the gas-phase dissociative electron attachment e⁻ + CH2NMe2 → NMe2⁻ + CH2 (parent molecule: dimethylaminomethyl radical) was studied in B2GP-PLYP-D3(BJ)//ωB97X-D3(BJ) (remark: not checked against measurements), where its thermochemical threshold energy at 0 K equals 3.61 eV.
Within PBEsol ΔSCF on r2SCAN+rVV10 geometries, a surface O atom (bonded to H and Si, and to Hf of the adsorbate; level with the adsorbate-free surface's top heavy atom) beside the adsorbed product of the step O-H* + Hf(NEt2)4 → O-Hf(NEt2)3* + HNEt2 on α-cristobalite SiO2(101) with 4.9 single silanols per nm² (coverage 0.61 per nm²) (remark: its lab check passed, but had no case like this; the product may have lower forms) is found to have a core-level O 1s binding energy (from the vacuum level of the adsorbate-free surface, calibrated to one measured line) of 538.63 eV and a core-level O 1s binding-energy shift (relative to the substrate's own line) of 0.68 eV.
Within ωB97M-V//ωB97X-D3(BJ), the gas-phase ion-pair formation e⁻ + Re(OMe) → Re⁺ + OCH3⁻ + e⁻ (remark: not checked against measurements; unsure, as CCSD(T) disagrees) is found to have a thermochemical threshold energy at 0 K of 9.25 eV.
the dissociation of adsorbed HBr into adsorbed Br and H on Mo(111) was studied in r2SCAN+rVV10//rev-vdW-DF2 (remark: the same calculation in rev-vdW-DF2 missed its lab check; the saddle is mainly another motion than the bond's breaking), where its activation barrier from the adsorbed reactant equals 0.03 eV and its energy of the transition state relative to the gas-phase reactant equals -0.48 eV.